DFT results

Formula; Symmetry; System; Functional; Remark; Result
amorphous SiO2 with 4.1 OH per nm²; -; "band of the rock of CH2 bonded to C and Si (mixed with the rock of CH2 bonded to two C; one mode per cell) at the reacting site after the step O-H* + O-Si(nPr)Cl2* → (O)2Si(nPr)Cl* + HCl (earlier: Si(nPr)Cl3 binds at O-H and loses Cl as HCl), 1.5 nm² cell"; rev-vdW-DF2; "not checked against measurements; one small patch, and a learned potential made the glass; the product may have lower forms; less sure, as it couples to atoms that were held"; per-cell infrared absorption intensity for light polarized normal to the surface 5.1 km/mol
amorphous GaZnO_x (Ga/Zn = 2/1); -; "O atom (bonded to 2 Ga and 1 Zn; 3.97 Å from the defect) at an O vacancy (charge +2; the missing O was bonded to 2 Ga and 2 Zn; nearest metals Ga at 2.1 Å, Ga at 2.3 Å, Zn at 2.4 Å, Zn at 2.7 Å and Ga at 3.6 Å)"; HSE06 on r2SCAN geometries; "such values missed their lab check; a learned potential made the glass"; NQCC C_Q for ¹⁷O 4.73 MHz
clean Ru(0001); -; "Cl atom (in Cl4W; bonded to W, and to Ru of the surface; one of 3 alike) of reacted WCl6 (split into Cl4W (on Ru) and 2 × Cl (on Ru)), coverage 0.99 per nm²"; r2SCAN on r2SCAN+rVV10 geometries; other products may be lower; "Bader charge on Cl in the ground state -0.50 e; Bader charge of Cl with the core hole (hole charge included) -0.02 e; change in adsorbate Bader electron population from the ground state to the core-hole state (overestimates electron transfer) 0.77; max–min spread in initial-state Cl 2p3/2 chemical shifts among like atoms 0.30 eV"
V2AlC (vanadium aluminium carbide); No. 194; Os_Al defect; r2SCAN; not checked against measurements; Os impurity formation energy, referenced to bulk Os and bulk Al 0.79 eV
bare InP(110) surface; -; "N atom (in N2, which has no bond to the surface; bonded to N; one of 2 alike) of reacted N2O (split into N2 (with no bond to the surface) and O (on P)), coverage 0.68 per nm²"; r2SCAN ΔSCF on r2SCAN+rVV10 geometries; "its lab check passed, but had no case like this; other products may be lower; less sure, as electrons probably drifted into a level that the hole pulls down; a charge-transfer final state, so the main line may lie higher"; EB(N 1s) (adsorbate-free surface E_vac = 0, calibrated to one experimental line) 406.11 eV
monoclinic HfO2; P21/c; Nb on Hf's site next to Si on Hf's site, net spin 1 μB at charge -2 and 2 μB at charge -3; r2SCAN; "may be a broken-symmetry spin state; the pair isn't bound at some charges; from an extrapolated curve; such barriers missed their lab check, and real ones can be far lower"; activation barrier for capture of an electron at charge -2, Marcus model 0.19 eV
the aqueous conversion of [LaBr(H2O)7]²⁺ (square antiprismatic, singlet) to [LaBr(H2O)6]²⁺ (capped octahedral, singlet); -; balanced by liquid water; LC-ωPBE-D3(BJ)/SMD//B3LYP-D4 with no outer waters; not checked against measurements; standard Gibbs energy change (ΔG°, 25 °C) 1.6 kJ/mol
clean (110) face of rutile TiO2; -; recoil ejection of O from the surface, kick along the outward normal to the O atom, which has 3 O-Ti bonds to the surface and lies 1.11 Å below the highest atom, 1.15 nm² cell at 0 K, one trajectory after a recoil of 11.02 eV; r2SCAN molecular dynamics; -; "elevation of O relative to its starting height at an elapsed time of 4.73 fs 0.54 Å; elevation of O relative to its starting height at an elapsed time of 9.81 fs 1.07 Å; elevation of O relative to its starting height at an elapsed time of 14.77 fs 1.51 Å; elevation of O relative to its starting height at an elapsed time of 22.36 fs 2.03 Å; elevation of O relative to its starting height at an elapsed time of 31.95 fs 2.54 Å; elevation of O relative to its starting height at an elapsed time of 43.61 fs 3.02 Å"
Mn at the Σ13 (510)[001] symmetric tilt grain boundary in bcc Mo; -; substituting for Mo, 3.95 solute atoms per nm²; r2SCAN + Landauer transport; "this method missed its lab check on pure metals' clean boundaries; the functionals differ widely on the added resistance; what a magnetic solute adds depends strongly on the functional; the functionals differ on the solute's moment; may not be converged"; "solute contribution to the specific grain boundary resistance 0.13 fΩ m²; areal resistance 0.718 fΩ m²; mean electron reflection probability 47.0 %; ballistic Landauer conductance per unit area 0.6547 ×10¹⁵ S/m²"
one excess H₂O, molecular or hydrolysed into two hydroxyls, in a-InGaO (In:Ga = 1:5); -; mean over sites beside voids; HSE06; "a learned potential made the glass; not checked against measurements, and a related check on crystals missed"; energy of the dissociated state (two OH groups) relative to the molecular state -0.38 eV
initially bare Si(111), with adatoms and rest atoms (2×2), then modified (added H: 2.6 per nm²); -; recoil ejection of SiH from the surface, kick along the outward normal to the group SiH as a whole, which has 3 Si-Si bonds to the surface and whose Si lies 2.86 Å below the highest atom, 1.54 nm² cell at 0 K; RPBE on r2SCAN geometries; the same calculation in r2SCAN missed its lab check on differences between elements' cohesive energies; rigid separation energy of neutral SiH from the surface (no atoms relaxed) 6.21 eV
gas-phase ligand transfer Pt(CH3)2(1,5-cod) + Al(C2H5)3 → Pt(C2H5)(CH3)(1,5-cod) + Al(C2H5)2(CH3); -; cod: 1,5-cyclooctadiene; r2SCAN-D4//ωB97X-D3(BJ); not checked against measurements; reaction enthalpy ΔHr (298 K) -9.4 kJ/mol
amorphous GaZnO_x (Ga/Zn = 1/1); -; "O atom (neighbours Ga at 1.87 Å (which has 3 O), Zn at 1.91 Å (4 O), Zn at 1.96 Å (4 O); 2.74 Å from the defect) at an O vacancy holding one H (charge -1; as H on metal; the missing O was bonded to 2 Ga and 1 Zn; nearest metals Zn at 1.7 Å, Ga at 1.7 Å, Ga at 2.1 Å, Zn at 3.4 Å and Ga at 3.5 Å)"; r2SCAN; "not checked against measurements; a learned potential made the glass; metals trap two of the electrons; without the cell's charged background, about 0.2 eV higher per unit of positive charge; with the core hole its sign may differ"; "O 1s binding energy shift in the initial-state approximation, relative to the O mean in the pristine film -0.64 eV; initial-state oxygen 1s core-electron binding energy minus that of the same atom without the defect -0.36 eV"
ordered Hf0.5Zr0.5O2; No. 7; W_Hf-Sc_Hf complex, polar orthorhombic phase, Hf and Zr in alternate (001) planes, charge 0, spin 1/2, about C1 symmetry, nucleus: Zr with 7 O at 2.03 to 2.25 Å, 3.47 Å from the atom with the most spin; HSE06; "hardly checked against measurements for such a metal; the isotropic part is numerically unsure by about 3 MHz; the isotropic part lacks core polarization"; "A(⁹¹Zr) principal value (smallest in magnitude) -10.6 MHz; A(⁹¹Zr) principal value (middle in magnitude) -11.5 MHz; largest-magnitude principal value of the ⁹¹Zr hyperfine tensor -12.4 MHz"
substitutional Ni on the Co site at the coincidence-site interface of Si-terminated CoSi2(111) and β-Si3N4(0001); -; one solute atom per 0.49 nm², matched at 4:1 surface cells, rotated by 0°, Si3N4 strained by -1.2% and -1.2%; r2SCAN; "not checked against measurements; an idealized interface, with no sites tried inside the Si3N4; depends on the coverage, as the cell is narrow"; minimum segregation energy over all sites, relative to a substitutional site in bulk CoSi2 (negative if bound) -0.16 eV
amorphous In-Ga-Zn oxide (In:Ga:Zn = 3:1:1); -; "O atom (bonded to 3 In; 2.37 Å from the defect) at an O vacancy (charge +2; the missing O was bonded to 1 In, 1 Ga and 1 Zn; nearest metals In at 2.1 Å, Ga at 2.1 Å, Zn at 2.4 Å, In at 3.2 Å and Ga at 3.3 Å)"; LAK on r2SCAN geometries; "such values missed their lab check; a learned potential made the glass"; NQCC C_Q for ¹⁷O 4.60 MHz
unsupported 6-cation-layer slab model of the rutile (P42/mnm) TiO2 (110) surface; -; 2×1 cell, bare, doped with 1 Ca for Ti and 1 O vacancy per 38 Å² cell, dopants in the outermost cation layer; PBEsol on r2SCAN+rVV10 geometries; not checked against measurements; "solution energy (taking up rock-salt CaO and giving off rutile TiO2) 0.063 eV per Ca; change in vacuum-level discontinuity on dopant incorporation (surface near the dopants minus remote surface) -0.96 eV"
S substituted for one Mo atom 0.1 Å beneath the Mo/Si-terminated tetragonal MoSi2(110) surface; -; S relaxes off the site; rev-vdW-DF2; metastable, as the impurity lies over 1 eV lower away from the site; "S z-coordinate relative to the top atoms of the clean slab (positive towards vacuum) 1.28 Å; S offset from the lattice site 1.80 Å; distance from the sulfur atom to its nearest silicon neighbor 2.19 Å; Bader effective charge of S -1.14 e; maximum displacement of the host atoms 0.37 Å"
beta-gallia; No. 12; Pb_Ga defect, octahedral Ga site, charge +1, no free-carrier scattering, 1e20 defects/cm³; HSE06 (partly with r2SCAN force constants) + T-matrix and Boltzmann transport; "the same calculation in r2SCAN missed its lab check on dopants that give free carriers; the defect's scattering is probably a little low"; "mean phonon-defect scattering rate at 1.5 THz (force-constant perturbation only) 0.59 ns⁻¹; mean phonon-defect scattering rate at 2 THz (force-constant perturbation only) 2.7 ns⁻¹; mean phonon-defect scattering rate at 3 THz (force-constant perturbation only) 19 ns⁻¹; mean phonon-defect scattering rate at 4 THz (force-constant perturbation only) 43 ns⁻¹; mean phonon-defect scattering rate at 6 THz (force-constant perturbation only) 42 ns⁻¹"
Ge (germanium); -; N_Ge-Ga_Ge complex, at the measured lattice, charge -1, spin 1/2, about C3v symmetry, nucleus: Ge with 4 Ge at 2.45 to 2.46 Å, 8.27 Å from the atom with the most spin, mean of 6 alike; DD-PBE0 on HSE06 geometries; "the cell is far too small for this state; sensitive to the k-mesh; the isotropic part lacks core polarization"; "⁷³Ge isotropic HF parameter a -13.2 MHz; uniaxial part (A∥ − A_iso)/2 of the Ge-73 hyperfine tensor -0.25 MHz"
Pd3Be; Cmcm; -; PBEsol + Boltzmann transport; the same calculation in r2SCAN missed its lab check; "phonon-limited electrical resistivity along a at 295 K 4.11 μΩ·cm; ρb(295 K), phonon-limited 7.39 μΩ·cm; c-axis phonon-limited resistivity at 295 K 9.93 μΩ·cm; direction-averaged phonon-limited resistivity at 295 K 6.26 μΩ·cm"
amorphous In-Ga oxide (In:Ga = 1:2); -; "O atom (bonded to 1 In and 2 Ga; 2.49 Å from the defect) at interstitial H (charge -1; as H on metal; nearest metals In at 1.8 Å, Ga at 1.9 Å, Ga at 2.6 Å, In at 2.7 Å and Ga at 3.2 Å)"; r2SCAN; "not checked against measurements; a learned potential made the glass; usually not the lowest form at this charge; without the cell's charged background, about 0.2 eV higher per unit of positive charge; with the core hole its sign may differ"; "O 1s binding energy shift in the initial-state approximation, relative to the O mean in the pristine film -0.24 eV; initial-state oxygen 1s core-electron binding energy minus that of the same atom without the defect -0.12 eV"
zinc-blende SiGe; F-43m; Au on Si's site, an ordered alloy, charge +1, spin 1, about C1 symmetry, nucleus: Si with 4 Ge at 2.38 to 2.41 Å, 3.96 Å from the atom with the most spin, mean of 2 alike; HSE06; "the ground state is unsure; the isotropic part lacks core polarization"; "²⁹Si HFC Axx (principal value of smallest magnitude) -2.42 MHz; ²⁹Si hyperfine parameter A2 (principal values ordered by magnitude) -2.82 MHz; ²⁹Si principal hyperfine coupling constant of largest magnitude -9.22 MHz"
non-polar Pbcn phase of Hf0.75Zr0.25O2 with 3.12% of the cations replaced by Ca and 1.56% of the O sites vacant for charge compensation; -; stress-free, one quasi-random Hf23Zr8CaO63 cell; HSE06 on r2SCAN+rVV10 geometries; not checked against measurements; theoretical VBM–CBM gap (counting any defect levels) 5.3 eV
molybdenite (molybdenum(IV) sulfide); No. 194; H_i-Re_Mo complex, 2H polytype, at the measured lattice, charge 0, Cs symmetry; HSE06; -; length of the defect's H-S bond 1.381 Å
amorphous GaZnO_x (Ga/Zn = 1/2); -; "O atom (bonded to 1 Ga and 2 Zn; 3.81 Å from the defect) at an O vacancy (charge +2; the missing O was bonded to 1 Ga and 2 Zn; nearest metals Zn at 1.8 Å, Ga at 1.9 Å, Zn at 2.2 Å, Ga at 3.1 Å and Zn at 3.4 Å)"; HSE06 on r2SCAN geometries; "such values missed their lab check; a learned potential made the glass; includes a lasting rearrangement of the glass"; NQCC C_Q for ¹⁷O 4.98 MHz
AlN (aluminium nitride); -; As_Al defect, net spin 1 μB at charge -1 and 0 μB at charge -2; HSE06 + one-dimensional multiphonon theory; "one charge is never the lowest (negative U); such values missed their lab check badly, and real capture can be far faster"; "electron-capture cross section of the -1 charge state at 300 K, direct multiphonon process 6e-18 cm²; electron-capture cross section of the -1 charge state at 150 K, direct multiphonon process 1.5e-18 cm²; electron-capture cross section of the -1 charge state at 450 K, direct multiphonon process 1e-17 cm²; electron capture coefficient Cn at 300 K by direct multiphonon capture, initial charge state -1 1.3e-10 cm³/s; activation energy of the electron capture cross-section near 300 K, charge state -1 0.04 eV"
3C-carborundum; -; Be_Si defect, net spin 2 μB at charge 0 and 1 μB at charge -1; HISS + one-dimensional multiphonon theory with HSE06 coupling; "the spin is unsure; the carrier changes its orbital on the way; from an extrapolated curve; such values missed their lab check badly, and real capture can be far faster"; electron-capture cross section of the 0 charge state at 300 K, direct multiphonon process 3.8e-20 cm²
amorphous-phase InGaZnO4; -; "Ga atom (bonded to 4 O; 2.88 Å from the defect) at an O vacancy with one H 2.7 Å away (charge -1; as H on metal; the missing O was bonded to 1 In and 2 Zn; the metals nearest to the vacant site are Zn at 1.2 Å, Zn at 1.8 Å, In at 2.3 Å, Ga at 2.9 Å and Ga at 2.9 Å)"; LAK on r2SCAN geometries; "such values missed their lab check; a learned potential made the glass; metals trap two of the electrons, and in HSE06 such forms are almost never as stable as charge +1"; ⁷¹Ga QCC (C_Q) 18.3 MHz
otherwise H-covered diamond(111); -; reaction PH3(g) → PH2* + H* (dissociative adsorption) at two neighbouring top atoms (bare C and bare C), 0.88 nm² cell; transition-state theory on rev-vdW-DF2//r2SCAN+rVV10; "r2SCAN+rVV10 missed its lab check on barriers; a spin crossing wasn't calculated; a structure isn't fully relaxed; its electronic state is in doubt"; "log10 of the gas-surface reaction rate in s⁻¹ per free site at a reactant gas pressure of 1 Torr and 700 °C 4.6; log10 of the gas-surface reaction rate in s⁻¹ per free site at a reactant gas pressure of 1 Torr and 900 °C 4.5; log10 of the gas-surface reaction rate in s⁻¹ per free site at a reactant gas pressure of 1 Torr and 1100 °C 4.4"
clean Rh(111); -; gain peak (mostly the C-O stretch of O bonded to C and Rh) in the infrared difference spectrum (after less before, reacting groups only, field normal to the surface, 20 cm-1 line width) of the step CoCp(CO)2 → Co(C5H5)(CO)* + CO*, 1.0 nm² cell; r2SCAN+rVV10; "such values missed their lab check in r2SCAN+rVV10; the product may have lower forms"; harmonic vibrational wavenumber ν̃ 1485 cm-1
amorphous InGaO_x (In/Ga = 3/1); -; In atom (bonded to 5 O at 2.05 to 2.14 Å), defect-free, quenched sample 8; LAK on r2SCAN geometries; "such values missed their lab check, which had only other elements; a learned potential made the glass"; C_Q(¹¹⁵In) -99 MHz